First-principles data

When a GaS/SbI3 heterobilayer is calculated with r2SCAN+rVV10 with HSE06 band edges, the band offset CBM(top layer) − CBM(bottom layer) is 0.510 eV. When a GaSe/PtO2 heterobilayer is calculated with r2SCAN+rVV10 with HSE06 band edges, the band offset CBM(top layer) − CBM(bottom layer) is 1.349 eV. We ran r2SCAN+rVV10 with HSE06 band edges on a ZrSeS/WSTe heterobilayer (remark: unreliable, as it has next to no gap) and found that its band offset CBM(top layer) − CBM(bottom layer) is -1.386 eV. We ran r2SCAN+rVV10 with HSE06 band edges on a PtTeS/arsenene heterobilayer and found that its band offset CBM(top layer) − CBM(bottom layer) is -1.354 eV. We ran r2SCAN+rVV10 with HSE06 band edges on a SiH/MoSi2N4 heterobilayer and found that its band offset CBM(top layer) − CBM(bottom layer) is 0.911 eV. When WSeTe on WSi2N4 is calculated with r2SCAN+rVV10 with HSE06 band edges, the band offset CBM(top layer) − CBM(bottom layer) is -0.142 eV. When WSeS on HfSe2 is calculated with r2SCAN+rVV10 with HSE06 band edges, the band offset CBM(top layer) − CBM(bottom layer) is 0.741 eV. When a GaSe/HfSSe heterobilayer is calculated with r2SCAN+rVV10 with HSE06 band edges, the band offset CBM(top layer) − CBM(bottom layer) is 1.414 eV. We ran r2SCAN+rVV10 with HSE06 band edges on PtTeSe on InSe and found that its band offset CBM(top layer) − CBM(bottom layer) is -0.399 eV. When a PtSe2/GaTe heterobilayer is calculated with r2SCAN+rVV10 with HSE06 band edges, the band offset CBM(top layer) − CBM(bottom layer) is -0.508 eV. We ran r2SCAN+rVV10 with HSE06 band edges on PtS2 on PtTeSe and found that its band offset CBM(top layer) − CBM(bottom layer) is 0.239 eV. When a MoS2/GaS heterobilayer is calculated with r2SCAN+rVV10 with HSE06 band edges, the band offset CBM(top layer) − CBM(bottom layer) is -0.645 eV. We ran r2SCAN+rVV10 with HSE06 band edges on a HfNI/Mo0.5W0.5Se2 heterobilayer and found that its band offset CBM(top layer) − CBM(bottom layer) is -0.199 eV. We ran r2SCAN+rVV10 with HSE06 band edges on arsenene on InSe and found that its band offset CBM(top layer) − CBM(bottom layer) is 0.455 eV. We ran r2SCAN+rVV10 with HSE06 band edges on MoS2 on ZrS2 and found that its band offset CBM(top layer) − CBM(bottom layer) is 0.838 eV. When a BiOBr/MgAl2Se4 heterobilayer is calculated with r2SCAN+rVV10 with HSE06 band edges, the band offset CBM(top layer) − CBM(bottom layer) is -1.602 eV. When a SiH/Cu2WS4 heterobilayer is calculated with r2SCAN+rVV10 with HSE06 band edges, the band offset CBM(top layer) − CBM(bottom layer) is 1.245 eV.